Compound & Space group & Case & Theory & Remark & Result \\
\hline
tetragonal rutile SnO$_2$ & - & N$_{O}$ defect, net magnetization 2 μB (q = +3), 1 μB (q = +2) & r²SCAN & it has rearranged away from the named sites; one charge is never the lowest (negative U); one charge would lose its carrier to a band; such values missed their lab check & energy of the effective phonon mode at charge +3, 1D configuration coordinate for the +3/+2 transition 30 meV; E$_{rel}$ (q = +2, from the q = +3 geometry) 1.45 eV; S (q = +2, from the q = +3 geometry) 40; energy of the effective phonon mode at charge +2, 1D configuration coordinate for the +3/+2 transition 32 meV \\
amorphous In-Ga-Zn-O (In:Ga:Zn = 5:1:6) & - & O atom (bonded to 1 In and 2 Zn; 3.80 Å from the defect) at interstitial H (charge +1; as a hydroxyl; nearest metals Zn at 2.4 Å, Zn at 2.4 Å, In at 2.6 Å, Ga at 2.7 Å and In at 2.9 Å) & r²SCAN & not checked against measurements; a learned potential made the glass; without the cell's charged background, about 0.2 eV higher per unit of positive charge; with the core hole its sign may differ & initial-state O 1s core-level binding energy shift relative to the O average in the defect-free film -0.32 eV; ΔE$_B$(O 1s, initial state) with respect to the same site in the defect-free cell 0.22 eV \\
bare Si$_{0.5}$Ge$_{0.5}$(100) in the p(2×2) buckled-dimer reconstruction & - & Hf atom (bonded to 4 Cl, and to 2 Ge of the surface) of intact adsorbed HfCl4, surface coverage 0.82 nm⁻² & PBEsol ΔSCF on r2SCAN+rVV10 geometries & not checked against measurements; one random arrangement of the alloy; less sure, as electrons probably drifted into a level that the hole pulls down; less sure for a transition metal in a compound & Hf 4f7/2 chemical shift referenced to the hafnium atom bonded to 4 Cl in the free HfCl$_4$ molecule -2.24 eV \\
Ru & P63/mmc & cleavage through a sheet of Ir on Ru sites in the (0001) plane, 3.95 Ir per nm² or 1 per 4 primitive cells of the plane, neutral cell, cut between atomic planes 2.13 Å apart & PBEsol on rescaled r2SCAN geometries & not checked against measurements & W$_{sep}$(with Ir) − W$_{sep}$(pure) per Ir atom for rigid cleavage -0.28 eV; ideal cleavage strength (rigid separation, estimated at the opening where the r2SCAN stress peaks) 41.8 GPa; relative change in cohesive strength vs. the pure crystal (estimated at the r2SCAN peak-stress separation) -0.8 % \\